B_Si at the a-Ti₀.₃₃Si₀.₆₇/Si contact (plane 4, site 4, 4 Si neighbours, sample 4) by HSE06 + SOC => dopant segregation energy referenced to the bulk -0.14 eV, electron barrier height shift 1.01 eV
P-on-Si substitution with 2 Ti, 1 Ge and 2 Si neighbours at the a-Ti₀.₆₂(Si,Ge)0.38-on-Si₀.₅Ge₀.₅ contact (layer 1, site 3, sample 1) by r2SCAN (VASP, relaxed, cells: 2) => dopant segregation energy referenced to the bulk -1.27 eV, electron barrier height shift -0.134 eV, dopant-induced volume change -2.69 Å^3
substitutional arsenic impurity at the amorphous-Ti₀.₅₀Si₀.₅₀-on-Si contact (sample 7, atomic plane 2, Si site 1, first shell of 1 Ti and 4 Si) by r2SCAN (VASP, relaxed) => dopant segregation energy referenced to the bulk -0.23 eV, electron barrier height shift -0.202 eV, dopant-induced volume change 1.88 Å^3
substitutional gallium impurity at the amorphous-Ti₀.₅₀Si₀.₅₀-on-Si contact (sample 14, atomic plane 2, Si site 3, first shell of 2 Ti and 4 Si) by r2SCAN (VASP, unrelaxed, k points: 2) => dopant segregation energy referenced to the bulk -1.30 eV, electron barrier height shift 0.130 eV
P for Si in plane 5 (site 4, with 4 Si as neighbours) at a contact of amorphous Ti0.50Si0.50 on Si, sample 14 by HSE06 + SOC => dopant segregation energy referenced to the bulk -0.17 eV, electron barrier height shift -0.750 eV
Se substituting for Ge on the film side of the interface between Ge and amorphous Ni₀.₅₀Ge₀.₅₀ (sample 3, site 2, coordinated by 2 Ni and 3 Ge) by HSE06 + SOC => dopant segregation energy referenced to the bulk -1.91 eV, electron barrier height shift -0.159 eV
In_Si at the a-Ti₀.₅₀Si₀.₅₀/Si contact (plane 3, site 2, 4 Si neighbours, sample 1) by r2SCAN (VASP, relaxed) => dopant segregation energy referenced to the bulk -0.41 eV, electron barrier height shift 0.370 eV, dopant-induced volume change 5.67 Å^3
In-doped a-Ti₀.₅₀(Si,Ge)0.50/Si₀.₅Ge₀.₅ contact stack (wide sample 4, dopant occupying Ge site 11 in the film, next to 4 Ti, 2 Ge and 1 Si) by HSE06 + SOC => dopant segregation energy referenced to the bulk -1.01 eV, electron barrier height shift 0.02 eV